Computed values

At the HSE06 level, N on O's site next to interstitial H in α-quartz SiO2 in P3221 (charge -1, spin 1/2, about C1 symmetry, nucleus: O with 2 Si at 1.60 to 1.68 Å, 2.73 Å from the atom with the most spin) (remark: this charge is never the stable one) shows a smallest-magnitude principal value of the ¹⁷O hyperfine tensor of -111 MHz, a ¹⁷O principal hyperfine coupling constant (middle by magnitude) of -112 MHz, a principal component of A(¹⁷O) with the largest absolute value of -149 MHz and a core-polarisation term of the isotropic ¹⁷O HFCC of 7.93 MHz.

At the HSE06 level, a Co$_{Hf}$ center in monoclinic hafnium oxide (charge 0, spin 5/2, about C1 symmetry, nucleus: O with 2 Hf at 2.01 to 2.02 Å and 1 Co at 2.06 Å, 2.06 Å from the atom with the most spin) (remark: a lower, rearranged state exists) shows a smallest-magnitude principal value of the ¹⁷O hyperfine tensor of -6.16 MHz, a ¹⁷O principal hyperfine coupling constant (middle by magnitude) of -7.00 MHz, a principal component of A(¹⁷O) with the largest absolute value of -19.6 MHz and a core-polarisation term of the isotropic ¹⁷O HFCC of 3.63 MHz.